We ran DFT (PBEsol) on PtNi2Si6 (I4/mmm) (at a pressure of 4.5 GPa) and found that its lattice constant a is 3.841 Å, its lattice constant c is 16.66 Å, its density is 6.498 g/cm³, its mean distance to the nearest neighbour is 2.342 Å and its mean distance from the Pt site to its 8 nearest neighbours is 2.461 Å.
When RuNiGeSi (P21) (-1% uniaxial strain along [010]) is calculated with DFT (PBE), the energy relative to the unstrained cell is 0.703 meV/atom and the uniaxial stress, positive in tension is -1.797 GPa.
We ran DFT (PBE) on CaCl2-type vanadium dioxide and found that its density is 4.602 g/cm³, its mean distance to the nearest neighbour is 1.925 Å, its lattice constant a is 4.588 Å, its lattice constant b is 4.588 Å, its lattice constant c is 2.843 Å and its shortest distance from V to another atom is 1.925 Å. In experiments on VO2 (P21/c), the density is 4.654 g/cm³.
We ran DFT (r2SCAN) on ZnCdGaAl3O8 (R3m) ((0001) biaxial strain, ε = +0.75%) and found that its volume is 10 Å³/atom.
When Ga4PAs2Sb (Pm) is calculated with PET-MAD-S 1.6 (machine-learned potential), the elastic Debye temperature is 317.4 K.
We ran DFT (PBE) on hafnium titanate (HfTiO4) (P21/c) (+4.5% shear, axes [001] and [010]) and found that its hole mass (harmonic mean over directions) is 2.938 m_e, its energy relative to the unstrained cell is 12.72 meV/atom and its shear stress is 7.710 GPa.
When NbPtSe4 (P2/m) is calculated with PBE+D3(BJ), the volume is 21 Å³/atom.
We ran DFT (PBE) on W3MoB8 (P3m1) ([0001] axis strained uniaxially by +1.6%) and found that its lattice constant a is 3.007 Å, its lattice constant c is 14.27 Å, its density is 10.90 g/cm³, its mean distance to the nearest neighbour is 1.941 Å, its shortest distance from W to its first shell of neighbours is 2.232 Å and its longest distance from W to its first shell of neighbours is 2.399 Å.